| crystal | symmetry | functional | result |
|---|---|---|---|
| SnUIn2Br8 | P-1, no. 2 | r2SCAN+U | mean atoms-in-molecules (AIM) charge on In 0.76 e; mean atoms-in-molecules (AIM) charge on U 2.23 e; mean atoms-in-molecules (AIM) charge on Sn 1.22 e; mean atoms-in-molecules (AIM) charge on Br -0.62 e |
| In2ZrBr6 | P21/c | r2SCAN+rVV10 | mean atoms-in-molecules (AIM) charge on In 0.78 e; mean atoms-in-molecules (AIM) charge on Zr 2.25 e; mean atoms-in-molecules (AIM) charge on Br -0.64 e |
| Sr2Li2Ge3 | Cmcm, no. 63 | r2SCAN | mean atoms-in-molecules (AIM) charge on Li 0.85 e; mean atoms-in-molecules (AIM) charge on Sr 1.35 e; mean atoms-in-molecules (AIM) charge on Ge -1.46 e |
| GaKCs2P2 | Ibam, no. 72 | r2SCAN+rVV10 | mean atoms-in-molecules (AIM) charge on Cs 0.69 e; mean atoms-in-molecules (AIM) charge on K 0.72 e; mean atoms-in-molecules (AIM) charge on Ga 0.75 e; mean atoms-in-molecules (AIM) charge on P -1.43 e |
| Ga4In2Ba3 | P3m1, no. 156 | r2SCAN | mean atoms-in-molecules (AIM) charge on Ba 1.26 e; mean atoms-in-molecules (AIM) charge on In -0.57 e; mean atoms-in-molecules (AIM) charge on Ga -0.66 e |
| SnCa7Ge2N2 | Cmmm, no. 65 | r2SCAN | mean atoms-in-molecules (AIM) charge on Ca 1.35 e; mean atoms-in-molecules (AIM) charge on Sn -2.46 e; mean atoms-in-molecules (AIM) charge on Ge -1.44 e; mean atoms-in-molecules (AIM) charge on N -2.05 e |
| Rh4TmGe2 | Pnma, no. 62 | r2SCAN | mean atoms-in-molecules (AIM) charge on Tm 1.69 e; mean atoms-in-molecules (AIM) charge on Rh -0.57 e; mean atoms-in-molecules (AIM) charge on Ge 0.30 e |
| Co4Mn3Ti | Im-3m, no. 229 | r2SCAN | mean atoms-in-molecules (AIM) charge on Ti 1.37 e; mean atoms-in-molecules (AIM) charge on Mn 0.41 e; mean atoms-in-molecules (AIM) charge on Co -0.65 e |
| C8H20Cl3NPd | Immm | r2SCAN+rVV10 | mean atoms-in-molecules (AIM) charge on N -1.00 e; mean atoms-in-molecules (AIM) charge on H 0.05 e; mean atoms-in-molecules (AIM) charge on Pd 0.66 e; mean atoms-in-molecules (AIM) charge on C 0.11 e; mean atoms-in-molecules (AIM) charge on Cl -0.50 e |
| GaY8Te4S3 | R-3m, no. 166 | r2SCAN+rVV10 | mean atoms-in-molecules (AIM) charge on Y 1.67 e; mean atoms-in-molecules (AIM) charge on Ga -2.28 e; mean atoms-in-molecules (AIM) charge on Te -1.44 e; mean atoms-in-molecules (AIM) charge on S -1.77 e |
| Sn3Zn6Sc2 | P-62m, no. 189 | r2SCAN | mean atoms-in-molecules (AIM) charge on Sc 1.48 e; mean atoms-in-molecules (AIM) charge on Zn -0.03 e; mean atoms-in-molecules (AIM) charge on Sn -0.92 e |
| Fe12Y2As7 | P-6, no. 174 | r2SCAN | mean atoms-in-molecules (AIM) charge on Y 1.67 e; mean atoms-in-molecules (AIM) charge on Fe 0.40 e; mean atoms-in-molecules (AIM) charge on As -1.16 e |
| Au2La5Si2 | Cmce, no. 64 | r2SCAN | mean atoms-in-molecules (AIM) charge on La 1.33 e; mean atoms-in-molecules (AIM) charge on Au -1.70 e; mean atoms-in-molecules (AIM) charge on Si -1.64 e |
| TiLaRbSe4 | P2_1/m, no. 11 | r2SCAN+rVV10 | mean atoms-in-molecules (AIM) charge on Rb 0.83 e; mean atoms-in-molecules (AIM) charge on La 1.87 e; mean atoms-in-molecules (AIM) charge on Ti 1.65 e; mean atoms-in-molecules (AIM) charge on Se -1.09 e |
| La7S | Cmcm, no. 63 | r2SCAN | mean atoms-in-molecules (AIM) charge on La 0.21 e; mean atoms-in-molecules (AIM) charge on S -1.50 e |
| CaBiO2(NO3) | Imm2 | r2SCAN+rVV10 | mean atoms-in-molecules (AIM) charge on Ca 1.61 e; mean atoms-in-molecules (AIM) charge on Bi 1.93 e; mean atoms-in-molecules (AIM) charge on N 0.88 e; mean atoms-in-molecules (AIM) charge on O -0.89 e |